At the TASK level, an As vacancy near the interface of Al2O3 on As-terminated In0.5Ga0.5As(001) (9.7 Å into the In0.5Ga0.5As from interface 1, the upper As-terminated (001) face of In0.5Ga0.5As against Al2O3, at a site bonded to 2 Ga + 2 In) (remark: one site in one model; one charge is only metastable; the defect moves or rebonds away from this site; not converged with the cell's size; the same calculation in HSE06 missed its lab check) shows an energy of the -1/-3 transition level relative to the valence-band edge of In0.5Ga0.5As of 0.96 eV and an energy of the -2/-3 transition level relative to the valence-band edge of In0.5Ga0.5As of 0.84 eV.
At the HSE06 level, interstitial H near the pseudomorphic In0.5Ga0.5As/InP(001) interface (7.0 Å into InP from interface 1, charge +1 configuration bonded to 1 P, charge -1 configuration bonded to 1 In) (remark: one site in one model; one charge is only metastable; its depth differs with its charge; this method missed its lab check) shows an energy of the +1/0 transition level relative to the valence-band edge of In0.5Ga0.5As of 1.15 eV, an E_CBM(In0.5Ga0.5As) − ε(+1/0) of -0.64 eV, an energy of the +1/0 transition level relative to the valence-band edge of InP of 1.61 eV, an E_CBM(InP) − ε(+1/0) of -0.29 eV, an energy of the +1/-1 transition level relative to the valence-band edge of In0.5Ga0.5As of 0.84 eV and an E_CBM(In0.5Ga0.5As) − ε(+1/-1) of -0.32 eV.